* wurtzite GaN, Ag(i) center, charge +2, spin 1/2, about Cs symmetry, nucleus: N with 4 Ga at 1.94 to 1.95 Å, 2.76 Å from the atom with the most spin: HSE06 hybrid DFT isotropic part of the nitrogen-14 hyperfine tensor 7.12 MHz, axial part b of the ¹⁴N hyperfine interaction (A∥ = a_iso + 2b) 3.14 MHz, C_Q(¹⁴N) 0.26 MHz, η_Q 0.34, atomic spin population (Voronoi partitioning) 0.056 electrons, N_s↑ − N_s↓ in the atom's PAW sphere 0.003 electrons